Simulation summary

Within scalar-relativistic MP2, the Ca–Pb pair (neutral atoms, isolated) (lowest-energy electronic solution found, vs. two non-interacting atoms) (remark: not checked against measurements; lacks spin-orbit coupling, which matters here) is found to have an interaction potential at an internuclear distance of 1 Å of 193.7 eV, an interaction potential at an internuclear distance of 1.1 Å of 130.9 eV, an interaction potential at an internuclear distance of 1.2 Å of 89.81 eV, an interaction potential at an internuclear distance of 1.3 Å of 62.11 eV, an interaction potential at an internuclear distance of 1.4 Å of 43.16 eV and an interaction potential at an internuclear distance of 1.5 Å of 30.10 eV.
Within scalar-relativistic CCSD(T), the Rh–Tl pair (neutral atoms, isolated) (lowest-energy electronic solution found, vs. two non-interacting atoms) (remark: not checked against measurements) is found to have an interaction potential at an internuclear distance of 1 Å of 298.6 eV.
the F–Cs pair (neutral atoms, isolated) (lowest-energy electronic solution found, vs. two non-interacting atoms) was studied in scalar-relativistic CCSD(T) (remark: not checked against measurements), where its interaction potential at an internuclear distance of 0.2 Å equals 8869.3 eV, its interaction potential at an internuclear distance of 0.25 Å equals 5462.8 eV, its interaction potential at an internuclear distance of 0.3 Å equals 3618.8 eV, its interaction potential at an internuclear distance of 0.35 Å equals 2526.3 eV, its interaction potential at an internuclear distance of 0.4 Å equals 1804.3 eV and its interaction potential at an internuclear distance of 0.45 Å equals 1305.5 eV.
Within scalar-relativistic MP2, the H–Pt pair (neutral atoms, isolated) (lowest-energy electronic solution found, vs. two non-interacting atoms) (remark: not checked against measurements) is found to have an interaction potential at an internuclear distance of 0.3 Å of 516.8 eV, an interaction potential at an internuclear distance of 0.35 Å of 355.3 eV and an interaction potential at an internuclear distance of 0.4 Å of 250.9 eV.
Within scalar-relativistic r²SCAN, an isolated pair of neutral Ge and Hg atoms (lowest electronic state found, relative to the separate atoms) (remark: not checked against measurements) is found to have an interaction potential at an internuclear distance of 0.8 Å of 545.9 eV, an interaction potential at an internuclear distance of 0.9 Å of 339.6 eV, an interaction potential at an internuclear distance of 1 Å of 213.9 eV, an interaction potential at an internuclear distance of 1.1 Å of 134.2 eV, an interaction potential at an internuclear distance of 1.2 Å of 84.52 eV and an interaction potential at an internuclear distance of 1.3 Å of 53.59 eV.
Within scalar-relativistic MP2, an isolated pair of neutral N and K atoms (lowest electronic state found, relative to the separate atoms) (remark: not checked against measurements) is found to have an interaction potential at an internuclear distance of 0.8 Å of 72.29 eV, an interaction potential at an internuclear distance of 0.9 Å of 41.62 eV, an interaction potential at an internuclear distance of 1 Å of 24.50 eV, an interaction potential at an internuclear distance of 1.1 Å of 14.95 eV, an interaction potential at an internuclear distance of 1.2 Å of 9.570 eV and an interaction potential at an internuclear distance of 1.3 Å of 6.462 eV.
Within scalar-relativistic MP2, an isolated system of two neutral iron atoms (lowest-energy electronic solution found, vs. two non-interacting atoms) (remark: not checked against measurements; far from CCSD(T), as second order isn't enough) is found to have an interaction potential at an internuclear distance of 1 Å of 51.25 eV, an interaction potential at an internuclear distance of 1.1 Å of 24.37 eV, an interaction potential at an internuclear distance of 1.2 Å of 8.195 eV, an interaction potential at an internuclear distance of 1.3 Å of -1.804 eV, an interaction potential at an internuclear distance of 1.4 Å of -7.920 eV and an interaction potential at an internuclear distance of 1.5 Å of -7.279 eV.
the Mn–Kr pair (neutral atoms, isolated) (lowest-energy electronic solution found, vs. two non-interacting atoms) was studied in scalar-relativistic MP2 (remark: not checked against measurements), where its interaction potential at an internuclear distance of 2.6 Å equals 0.699 eV, its interaction potential at an internuclear distance of 2.8 Å equals 0.427 eV, its interaction potential at an internuclear distance of 3 Å equals 0.254 eV, its interaction potential at an internuclear distance of 3.25 Å equals 0.123 eV, its interaction potential at an internuclear distance of 3.5 Å equals 0.050 eV and its interaction potential at an internuclear distance of 3.75 Å equals 0.012 eV.